Simulation summary

Ni$_3$Si (space group No. 221), Pt diffusing by the vacancy mechanism, at a Ni lattice site with a paired Ni vacancy, rich limits bounded by the pure elements or by spontaneously forming vacancies, no competing compounds included by RPBE on r2SCAN geometries (remark: the same calculation in r2SCAN missed its lab check; an upper bound; diffusion in real samples may be far faster) → Q with thermal equilibrium vacancies (Ni-rich limit) 2.32 eV, Q with thermal equilibrium vacancies (Si-rich limit) 1.75 eV
hydrogen-passivated silicon (001) 2×1 surface at −1.5% strain parallel to the surface, reaction H* + H* → H2(g) (recombinative desorption; both atoms leave one Si atom) with both atoms from the first of two neighbouring top atoms that aren't dimerised (SiH-H and SiH-H), 2.29 nm² slab cell by ωB97M-V//r2SCAN+rVV10 with a CCSD(T) cluster correction (remark: r2SCAN+rVV10 missed its lab check on barriers; a higher saddle may lie on the way) → reverse barrier from the adsorbed products -0.04 eV
tetragonal GeO$_2$, substitutional Pd impurity at the Ge site (Pd$_\text{Ge}$), total magnetic moment 0 μB for q = 0 and 1 μB for q = -1 by HISS (remark: such values missed their lab check) → emission linewidth at 0 K for hole capture by the -1 charge state 0.67 eV
clean GaAs(110), band of the antisymmetric deformation of CH3 bonded to N (3 modes per cell) at the reacting site after the step SiMe3(NMe2) → SiMe3* + NMe2*, lateral cell size 1.4 nm² by r2SCAN+rVV10 (remark: not checked against measurements; the product may have lower forms) → per-cell infrared absorption intensity for light polarized normal to the surface 2.4 km/mol
reaction CCCHCC* → CCHCC* + C* on Al/Cu-terminated θ-CuAl$_2$(101) by harmonic transition-state theory on r2SCAN+rVV10//rev-vdW-DF2 (remark: the same calculation in rev-vdW-DF2 missed its lab check on barriers; the saddle has no imaginary mode on a rigid slab; the barrier may be too low, as DFT didn't follow the whole path) → log10(k$_f$/s⁻¹) at 200 °C -6.7, log10(k$_f$/s⁻¹) at 300 °C -3.2, log10(k$_f$/s⁻¹) at 400 °C -0.8
a layer of atomic H on the Si-terminated PtSi(011) surface, axes b < a < c, 10.1 H atoms/nm² by RPBE on rescaled rev-vdW-DF2 geometries (remark: the same calculation in rev-vdW-DF2 missed its lab check on pure metals; metastable, as a structure with two adatoms bonded lies lower) → mean E$_{ads}$ per H vs. ½ H$_2$(g), negative = exothermic -0.19 eV
Al (space group No. 225), cleavage through a sheet of Sb on Al sites in the (111) plane, antimony sheet concentration 3.63/nm², equivalent to 1 in every 4 primitive planar cells, neutral supercell, to be split at an interlayer distance of 2.30 Å, Sb in the still intact crystal by r2SCAN meta-GGA (remark: estimated from the stress that remains) → sheet-normal dilatation 0.33 Å
one adsorbed platinum atom at a step with a triangular microfacet (B type) on the (111) surface of gold by transition-state theory on RPBE with r2SCAN+rVV10's prefactor (remark: the same calculation in r2SCAN+rVV10 missed its lab check on barriers; the adatom is metastable, as it's lower once it enters or rearranges the surface) → intralayer hop rate per path on the terrace, 25 °C 9.3e+09 s⁻¹, intralayer hop rate per path on the terrace, 100 °C 2.6e+10 s⁻¹
Ga$_2$O$_3$ (amorphous), O atom (bonded to 3 Ga; 3.01 Å from the defect) at interstitial H (charge -1; as a hydroxyl; nearest metals Ga at 2.3 Å, Ga at 2.3 Å, Ga at 2.4 Å, Ga at 2.5 Å and Ga at 2.9 Å) by r2SCAN meta-GGA (remark: not checked against measurements; a learned potential made the glass; metals trap two of the electrons; includes a lasting rearrangement of the glass; without the cell's charged background, about 0.2 eV higher per unit of positive charge; with the core hole its sign may differ) → O 1s binding energy shift in the initial-state approximation, relative to the O mean in the pristine film 0.43 eV, initial-state O 1s core-level binding energy shift relative to the same atom in the defect-free structure 0.03 eV
the gas-phase protolysis BCl3 + PH3 → BCl2PH2 + HCl by ωB97M-V//ωB97X-D3(BJ) (remark: this method missed its lab check on activation energies) → Δ‡H at 298 K (singlet PES, referenced to separated reactants) 137.8 kJ/mol
diamond-cubic Ge (space group Fd-3m), Ga on Ge's site next to N on Ge's site, at the measured lattice, charge 0, C3v symmetry, local vibrational mode: the highest of 2, 2-fold degenerate by HSE06 hybrid DFT → ω$_{harm}$ (64-site cell, 1 k-point) 439 cm⁻¹
reaction Ru(dmpd)2* → Ru(CH3C(CH)CHC(CH2)CH3)(dmpd)* + H* on Ru(0001) precovered with 0.6 dmpd per nm², 1.59 nm² cell, dmpd: 2,4-dimethylpentadienyl by harmonic transition-state theory on RPBE//rev-vdW-DF2 (remark: any barrier to entering the layer is left out; may be too fast, as any rise to the separated fragments isn't counted) → log10 of the reactive sticking coefficient at 300 °C, neglecting site blocking by the layer -18.0
elementary step Hf(NH)Br$_3$* → HfNBr$_3$* + H* at the Hf/N-terminated (100) surface of HfN by RPBE//rev-vdW-DF2 (remark: this method puts whole depositions too far uphill) → energy of reaction with all species adsorbed separately 0.24 eV
a-SiC:H (42 at.% H, Si$_{40}$C$_{44}$H$_{60}$), reaction Si-H + H2S → Si-SH + H2 of one molecule with one Si-H bond, attack at Si bearing 1 H and 3 C, leaving H attached to 1 Si, one 1.51 Å bond chosen as representative by transition-state theory on r2SCAN+rVV10 (remark: not checked against measurements; the glass is a bond-switching model; may be several orders of magnitude too high; no tunnelling or back reaction) → log₁₀ of the elementary-step rate constant in s⁻¹ once the molecule has reached the bond, at 25 °C -28.1, log10(r/s⁻¹) for the per-bond rate r at 25 °C and an equilibrium gas pressure of 1 bar -39.3
zinc-blende InP (space group No. 216), pair made of a substitutional Si impurity at the In site and an In vacancy (Si$_\text{In}$–V$_\text{In}$), charge -2, atom: Si with 4 P at 2.23 to 2.31 Å, part of the defect by PBEsol ΔSCF on r2SCAN geometries (remark: such values missed their lab check; one k-point can split like atoms by about 0.3 eV; the frozen core may make Si's shifts 10 to 20% too large) → Si 2p XPS chemical shift vs. Si on the In site (q = +1) -0.87 eV
Al$_7$BN$_8$ (space group No. 8), substitutional Ce impurity at the Al site (Ce$_\text{Al}$), atomically ordered alloy, substitution at the 4b Wyckoff site, 4 neighbouring N atoms, average site–N distance 1.90 Å by DD-RSH-CAM (remark: not checked against measurements) → highest stable charge q 2 e
GaN(0001) carrying 3 Cl per 4 outermost Ga, one impact of a neutral 15 eV Ar atom, target at 0 K, bombarded at normal incidence, line of incidence 1.42 Å from Cl (1.8 Å above the surface) and 0.16 Å from Ga (0.1 Å deep), depth zero at the highest host atom, negative on the vacuum side by r2SCAN molecular dynamics (remark: one trajectory, not a mean) → projectile nearest-neighbour distance after 46.4 fs 2.34 Å, projectile nearest-neighbour distance after 63.1 fs 2.02 Å, projectile nearest-neighbour distance after 127.7 fs 2.94 Å, projectile nearest-neighbour distance after 150.1 fs 3.12 Å, projectile nearest-neighbour distance after 169.8 fs 3.21 Å, projectile nearest-neighbour distance after 209.1 fs 3.57 Å
Ge-substituted InAlP$_2$ (P-4m2, 3.12% of In atoms replaced, dopant density 3.4×10²⁰ cm⁻³), ordered alloy phase, periodic dopants in the neutral charge state, undoped r2SCAN lattice vectors, spin-orbit effects omitted by LAK on r2SCAN geometries (remark: not checked against measurements; one dopant per cell can't show mixed charge states) → number of free charge carriers in the host bands per impurity atom 0.00
monoclinic HfO$_2$, pair made of a substitutional Ba impurity at the Hf site and a substitutional Ti impurity at the Hf site (Ba$_\text{Hf}$–Ti$_\text{Hf}$), q = -3, S = 1/2, approximately C1 symmetry by PBEsol on HSE06 geometries → total spin population on the Ba atoms 0.00 electrons, total spin population on the Hf atoms 0.06 electrons, total spin population on the O atoms 0.12 electrons, total spin population on the Ti atoms 0.82 electrons
gas-phase protolysis Ni(CH2CHCH2)Cp + HBr → NiCpBr + CH3CHCH2 by ωB97X-D3(BJ) → Ni-Br distance (new bond, first product) 2.23 Å, Mayer bond order of the new Ni-Br bond in the first product 1.03, first product's Hirshfeld charge on nickel 0.23 e, length of the new hydrogen–carbon bond in the second reaction product 1.10 Å, Mayer's bond order for the new hydrogen-carbon bond in the second-listed product 0.96
slab of AlN(10$\bar{1}$0) with one OH adsorbed at each top-layer Al site and one H at each top-layer N site, etch step *Al + *NH + HF(g) + NH3(g) → *Al-F + *NH-H + NH3(g) (HF splitting its H-F bond over Al and NH, with NH3 as the proton's relay), periodic slab with a lateral area of 0.93 nm² by r2SCAN+rVV10 (remark: the surface is metastable, as it has a lower form) → E$_{HOMO}$ − E$_{vac}$ of the slab before reaction -6.95 eV, energy of the lowest unoccupied state of the initial slab, referenced to vacuum -1.85 eV
Ti(CH$_3$)Cl$_3$* → Ti(CH$_2$)Cl$_3$* + H* on Al$_3$Ti(110), Al-terminated, 5.7 C$_2$H$_5$ nm⁻² precoverage, simulation cell of 1.4 nm² in the surface plane by rev-vdW-DF2 (remark: the layer rearranges into a higher form than its reference, and a lower one may exist; a lower path may have been missed) → TS C···H distance (bond cleavage) 1.67 Å, imaginary frequency of the transition state (magnitude, rigid slab) 1208 cm⁻¹, zero-point vibrational energy correction to the forward reaction barrier -0.19 eV
gaseous Rh(iPr-amd)(C2H4), name: (N,N'-diisopropylacetamidinato)(ethylene)rhodium by ωB97M-V//ωB97X-D3(BJ) → proportion of Rh 4d character in the extra electron's orbital in the optimised anion structure 72 %, proportion of Rh 5s character in the extra electron's orbital in the optimised anion structure 17 %, proportion of C 2p character in the extra electron's orbital in the optimised anion structure 8 %, r$_{rms}$ (added-electron orbital, anion at its optimized geometry) 1.4 Å
doubly H-occupied O vacancy in low-density a-InGaZnO$_4$, ρ = 4.75 g cm⁻³, site mean by HSE06 + transition-state theory with r2SCAN prefactors (remark: a learned potential made the glass; not checked against measurements) → log10(k/s⁻¹) of the lowest-barrier metal-to-metal H hop at 100 °C, q = 0 2.9, log10(k/s⁻¹) of the lowest-barrier metal-to-metal H hop at 250 °C, q = 0 5.9, log10(k/s⁻¹) of the lowest-barrier metal-to-metal H hop at 400 °C, q = 0 7.5
ZrO$_2$ in the polar orthorhombic Pca2_1 structure with Sr replacing 3.12% of the cations and O vacancies on 1.56% (compensating) and 1.56% (uncompensated) of the O sites, 0 GPa, Zr$_{31}$SrO$_{62}$ quasirandom supercell, single configuration by r2SCAN meta-GGA (remark: not checked against measurements) → unit-cell edge length a 5.291 Å, unit-cell parameter b 5.075 Å, lattice parameter c 5.115 Å
Si$_{0.5}$Ge$_{0.5}$(100)-(2×1) at 1 ML H coverage (one H on each dimer atom), band of the symmetric C-H stretch of CH3 bonded to C (3 modes per cell) at the reacting site after the step Si-H* + Hf(NEtMe)4 → Si-Hf(NEtMe)3* + HNEtMe, lateral cell size 1.2 nm² by r2SCAN+rVV10 (remark: one random arrangement of the alloy; the product may have lower forms) → minimum harmonic wavenumber among the band's modes 3010 cm⁻¹, harmonic wave number of the uppermost mode in the band 3016 cm⁻¹
I/Rh(100) with 3.5 I atoms nm⁻² adsorbed on the originally clean surface, lateral cell area of 1.15 nm² by r2SCAN+rVV10 (remark: its electronic state is in doubt; r2SCAN+rVV10's magnetism here may be an artefact) → N$_{broken}$ (back bonds, per cell) 0
m-phase HfO$_2$(001) on an amorphous SiO$_2$ layer, interstitial H (charge -1; 0.4 Å into the monoclinic HfO2 from the interface; nearest its centre are H at 0.0 Å, Hf at 1.9 Å and Hf at 2.0 Å) in a stack by PBEsol on HSE06 geometries (remark: atoms' shifts narrowly missed their lab check; one small model of the interface) → defect-induced initial-state Hf 4f core-level shift for one atom 1.9 Å from the defect center -0.60 eV, defect-induced initial-state Hf 4f core-level shift for one atom 2.0 Å from the defect center -0.46 eV, initial-state contribution to the defect-induced O 1s binding-energy shift ΔE$_B$ of an individual atom 2.3 Å from the defect center (algebraically lower of 2 distinct shifts at that distance) -0.73 eV, defect-induced O 1s BE shift without final-state effects (one atom 2.3 Å from the defect center, higher signed value of the 2 site types there) -0.32 eV, defect-induced initial-state O 1s core-level shift for one atom 2.4 Å from the defect center -0.64 eV, initial-state contribution to the defect-induced O 1s binding-energy shift ΔE$_B$ of an individual atom 2.5 Å from the defect center (algebraically lower of 2 distinct shifts at that distance) -0.57 eV
clean wurtzite ZnO(10$\bar{1}$0), ordered monolayer of the thiol C11H24S (R-SH → RS* + H*, R = undecyl, H* on a surface anion) by BEEF-vdW on rev-vdW-DF2 geometries (remark: this kind of calculation missed its lab check) → packing density with the lowest energy per molecule among 2.98, 3.98 and 4.47 2.98 molecules/nm²
(001) SnF$_4$ surface, reaction Sn* + 4 F* + 2 H2O(g) → Sn vacancy + SnF2(OH)2(g) + 2 HF(g) at a top Sn atom (originally bonded to 6 F), lateral cell area of 1.65 nm² by HSE06-D3(BJ)//r2SCAN+rVV10 (remark: r2SCAN+rVV10 missed its lab check on which materials etch) → overall reaction energy per atom removed 4.43 eV
(01$\bar{1}$2) InF$_3$ surface, reaction In(N2H4)* + 3 F* → In vacancy + InF3(N2H4)(g) at a top In atom (originally bonded to 6 F), lateral cell area of 1.17 nm² by rev-vdW-DF2//r2SCAN+rVV10 (remark: not checked against measurements) → energy cost of releasing the etch product from the surface into the gas phase 4.34 eV
a-Ga-Zn-O (cation ratio Ga:Zn = 1:1), O atom (bonded to 2 Ga and 1 Zn; 3.31 Å from the defect) at an O vacancy (charge +2; the missing O was bonded to 2 Ga and 1 Zn; nearest metals Ga at 2.0 Å, Ga at 2.1 Å, Zn at 2.5 Å, Ga at 3.3 Å and Ga at 3.4 Å) by r2SCAN meta-GGA (remark: not checked against measurements; a learned potential made the glass; without the cell's charged background, about 0.2 eV higher per unit of positive charge; with the core hole its sign may differ) → O 1s binding energy shift in the initial-state approximation, relative to the O mean in the pristine film 0.24 eV, initial-state O 1s core-level binding energy shift relative to the same atom in the defect-free structure 0.12 eV